crystal	symmetry	method	result
CsNaTiBr6	P312, no. 149	r2SCAN+rVV10	field gradient Vzz (Cs) -4.81 ×10²¹ V/m²; field gradient's asymmetry (Cs) 0.00; quadrupole coupling size (Cs) 0.399 MHz; highest NQR line (Cs) 0.085 MHz; field gradient Vzz (Na) 0.24 ×10²¹ V/m²; field gradient's asymmetry (Na) 0.00
AgCu2SiSe4	I-42m	r2SCAN	nearest neighbours (Si–Se) 2.30 Å; nearest neighbours (Cu–Se) 2.40 Å; nearest neighbours (Ag–Se) 2.62 Å
Mg2Pd3In3	P6_3/mcm, no. 193	r2SCAN	absorption of a small sphere in water (400 to 700 nm) 15 μm²/μm³; absorption of a small sphere in water (700 to 1350 nm) 3.5 μm²/μm³
PbMgBr4	P2/m, no. 10	HSE06	calculated band gap 3.75 eV
La6N5F	C2/m	r2SCAN	nearest neighbours (La–N) 2.51 Å; nearest neighbours (La–F) 2.73 Å
Th3Au4	R-3	r2SCAN	states at Fermi level with spin-orbit coupling 0.85 per eV per atom
C30H28Cl2N4O2Pt	P-1	r2SCAN+rVV10	electron mass (at 4° from [1−10]) 3.4 m_e; electron mass (at 9° from the normal to the ab plane) 28 m_e
Cs3BrCl2	P-3m1, no. 164	r2SCAN+rVV10	mean Bader basin volume (Cs) 40.3 Å³; mean Bader basin volume (Br) 47.9 Å³; mean Bader basin volume (Cl) 39.9 Å³
Mg3NiGa3Ge2	P-62m, no. 189	r2SCAN	states at the Fermi level per eV per atom of its element (Ni 3d) 0.081; states at the Fermi level per eV per atom of its element (Ga 4s) 0.028; states at the Fermi level per eV per atom of its element (Ga 4p) 0.14; states at the Fermi level per eV per atom of its element (Ge 4s) 0.008; states at the Fermi level per eV per atom of its element (Ge 4p) 0.33
CrNb2Te6	C2/m, no. 12	r2SCAN+rVV10	electrons per atom (filled shells, Te 5p) 4.2; band centre from the Fermi level (filled shells, Te 5p) -2.81 eV
Sr2Cu3O4Cl2	I4/mmm, no. 139	HSE06	calculated band gap 2.47 eV
LaCrO3	Imma, no. 74	r2SCAN+U shifted to the HSE06 gap	onset of direct absorption at 1 per μm 4.70 eV; calculated onset above band gap 0.42 eV; onset of direct absorption at 10 per μm 5.27 eV; direct absorption at 589 nm 0.00 per μm; efficiency of an ideal solar cell 0.5 μm thick by direct absorption 0.0 %
Ag3Ni2RhO6	C2/m, no. 12	r2SCAN+U	energy of formation -0.81 eV/atom
HfTi4Fe5	P4/mmm, no. 123	r2SCAN	states at the Fermi level 0.18 per eV per atom
La2PdPtGe4	Amm2, no. 38	r2SCAN	mean Bader basin volume (La) 22.4 Å³; mean Bader basin volume (Pd) 20.3 Å³; mean Bader basin volume (Pt) 23.4 Å³; mean Bader basin volume (Ge) 20.3 Å³
Zr2SbSe6	C2/m	r2SCAN+rVV10	colour CIELAB (L*) 62; colour CIELAB (a*) 1; colour CIELAB (b*) -4; colour CIELAB (C*) 4
PdNpBr6	C2/m, no. 12	r2SCAN+rVV10	sizes of spin moments (with spin-orbit coupling, Np) 2.80 μB
MnFe2	I4_1/amd, no. 141	r2SCAN	absorption of a small sphere in water (400 to 700 nm) 15 μm²/μm³; absorption of a small sphere in water (700 to 1350 nm) 3.3 μm²/μm³
Fe5Sn	Cmmm, no. 65	r2SCAN	net spin moment (with spin-orbit coupling) 13.17 μB per formula unit
ZrFe2SiC	Cmcm, no. 63	r2SCAN	log moment slope with log volume 1.81; hydrostatic bulk modulus 177 GPa
LiPdPt6	Fm-3m	r2SCAN	permittivity at 633 nm (ε1) -24; permittivity at 633 nm (ε2) 22
Ca6InGa	I4/mmm, no. 139	r2SCAN	energy of formation -0.27 eV/atom
La3RhGe2	Pnma, no. 62	r2SCAN	volume 26.7 Å³/atom
BaAuSn2	Cmcm, no. 63	r2SCAN	mean interband ε2 from 800 to 2500 nm 21
Cs3TmSc2Te6	C2/m, no. 12	r2SCAN+rVV10	energy of formation -1.53 eV/atom
TlPb2InF8	P2/m, no. 10	r2SCAN	electron density of states mass 0.98 m_e; effective density of conduction states at 300 K 2.4e+19 per cm³; distance to the next conduction band 0.87 eV; hole mass 4.6 m_e; hole density of states mass 7.2 m_e; effective density of valence states at 300 K 4.8e+20 per cm³
PbCdI2Br2	C2/m, no. 12	HSE06	calculated least direct gap 3.70 eV; calculated band gap with spin-orbit coupling 2.96 eV; calculated least direct gap with spin-orbit coupling 3.10 eV
Yb2MgReO6	P2_1/c, no. 14	r2SCAN	field gradient Vzz (Mg) -0.25 ×10²¹ V/m²; field gradient's asymmetry (Mg) 0.78; quadrupole coupling size (Mg) 1.22 MHz; highest NQR line (Mg) 0.335 MHz; field gradient Vzz (Re) 5.78 ×10²¹ V/m²; field gradient's asymmetry (Re) 0.35
YScPt	P-62m, no. 189	r2SCAN	volume 22.6 Å³/atom
La6UO12	R-3, no. 148	r2SCAN shifted to the HSE06 gap	refractive index at long wavelengths 1.99; electronic permittivity 3.95; refractive index at 589 nm 2.03; birefringence at long wavelengths 0.044; birefringence at 589 nm 0.048; Abbe number 35
K2Zn2AsP	P-6m2, no. 187	r2SCAN	r2SCAN gap without the coupling 1.07 eV
V2NiRh3	Cmmm, no. 65	r2SCAN	nearest neighbours (V–Rh) 2.57 Å; nearest neighbours (Ni–Rh) 2.61 Å